DFT results

Crystal  System  Functional  Remark  Energy relative to the bulk rutile (P42/mnm) phase and free HF and H2O at 0 K [meV per cation]
unsupported 4-cation-layer slab model of the rutile (P42/mnm) TiO2 (110) surface  2×1 cell, with 1 × (O replaced by 2 F) on each face per 38 Å² cell  r2SCAN on r2SCAN+rVV10 geometries  not checked against measurements; these methods wrongly put other TiO2 phases below rutile  -9.8